r²SCAN predicts that an In atom (bonded to 5 O; 2.72 Å from the defect) at interstitial H (charge +1; as a hydroxyl; nearest metals Ga at 2.4 Å, In at 2.7 Å, Zn at 2.9 Å, In at 2.9 Å and Zn at 3.2 Å) in low-density non-crystalline InGaZnO$_4$ (mass density 4.75 g/cm³) (remark: not checked against measurements; a learned potential made the glass; without the cell's charged background, about 0.2 eV higher per unit of positive charge; with the core hole its sign may differ) has an initial-state chemical shift of the In 1s binding energy from its mean in the defect-free film of 0.51 eV and a ΔE$_B$(In 1s, initial state) with respect to the same site in the defect-free cell of 0.50 eV.